{"formula": "YSc2Al(110) surface", "sg": "P4mm, no. 99", "case": "t_film = 11.7 Å", "xc": "GGA-PBEsol", "surface energy per unit area [J/m^2]": 1.20}
{"formula": "Ta6CN2", "sg": "P-3m1, no. 164", "xc": "GGA-PBEsol", "density of states within about 0.4 eV of the Fermi energy [states/eV per atom]": 0.377}
{"formula": "KLa2TaO6", "sg": "R3, no. 146", "case": "Ta_{La}⁰ defect (site 2 of 2), 30-atom supercell, referenced to the pure elements", "xc": "r²SCAN", "E_f [eV]": 4.32}
{"formula": "TaRhCoZn", "sg": "I-4m2", "case": "(100) surface, 6.0 Å film", "xc": "HSE", "remark": "doubtful: it includes the strain energy of another functional's geometry", "surface energy per unit area [J/m^2]": 2.71}
{"formula": "TaNbMoP3", "sg": "Cm", "case": "(010) surface, 8.2 Å film", "xc": "HSE", "work function Φ [eV]": 4.20}
{"formula": "Ga2AsSb", "sg": "P21", "case": "(100) surface, 3.8 Å film", "xc": "r²SCAN", "conduction band minimum below the vacuum level [eV]": 3.87}
{"formula": "MnFe2PtNi4", "sg": "Amm2, no. 38", "xc": "r2SCAN+rVV10", "mean atomic volume [Å³/atom]": 11.9}
{"formula": "ordered Cd0.8Zn0.2S0.8Te0.2(010) surface", "sg": "Imm2, no. 44", "case": "t_film = 8.3 Å", "xc": "DFT-LDA", "remark": "doubtful: it includes the strain energy of another functional's geometry", "surface energy per unit area [J/m^2]": 0.45}